First-principles data

| Formula | Case | Functional | Remark | Desorption energy of the etch product [eV] |
|---|---|---|---|---|
| (001)-oriented SnF₄ surface | reaction SnI4* → Sn vacancy + SnI4(g) at a top Sn atom (originally bonded to 6 F), simulation cell with a 1.65 nm² cross-section parallel to the surface | rev-vdW-DF2//r²SCAN+rVV10 | not checked against measurements; a state may be metastable | 1.46 |
| α-PdCl₂(110) | reaction Pd(PMe3)2* + 2 Cl* → Pd vacancy + PdCl2(PMe3)2(g) at a top Pd atom (originally bonded to 4 Cl), simulation cell with a 1.55 nm² cross-section parallel to the surface | HSE06-D3(BJ)//r²SCAN+rVV10 | not checked against measurements; a state may be metastable | 3.58 |
| hexacoordinate site on the (01-12) face of GaF₃ | reaction Ga(OCH3)3* → Ga vacancy + Ga(OCH3)3(g) at a top Ga atom (originally bonded to 6 F), simulation cell with a 2.01 nm² cross-section parallel to the surface | ωB97M-V//r²SCAN+rVV10 | not checked against measurements; a state may be metastable | 5.23 |
| amorphous HfOF2 | reaction Hf(NH3)* + 4 F* → Hf vacancy + HfF4(NH3)(g) at a top Hf atom (originally bonded to 6 F), 1.39 nm² cell | HSE06-D3(BJ)//r²SCAN+rVV10 | not checked against measurements; a state may be metastable; one site of one small amorphous model | 2.84 |